When Hg on the Ga site (Hg_{Ga}) in hexagonal GaN (charge 0, spin 1/2, about Cs symmetry, nucleus: Ga with 4 N at 1.92 to 1.95 Å, 4.79 Å from the atom with the most spin, mean of 2 alike) is calculated with r2SCAN on HSE06 geometries (remark: the isotropic part lacks core polarization; in a test radical the isotropic part was over 25% off the all-electron value), the ⁶⁹Ga isotropic hyperfine coupling is -12.3 MHz and the dipolar hyperfine coupling T(⁶⁹Ga) (A∥ = A_iso + 2T) is 0.80 MHz.
We ran PBEsol on HSE06 geometries on Se on O's site in β-Ga2O3 (space group C2/m) (charge +3, spin 1/2, on the O site with 3 Ga at a mean 1.91 Å, about C1 symmetry, nucleus: Ga with 5 O at 1.88 to 2.02 Å and 1 Se at 2.89 Å, 2.89 Å from the atom with the most spin) (remark: this charge is never the stable one; the isotropic part lacks core polarization) and found that its ⁶⁹Ga isotropic hyperfine coupling is -11.2 MHz and its dipolar hyperfine coupling T(⁶⁹Ga) (A∥ = A_iso + 2T) is 1.31 MHz.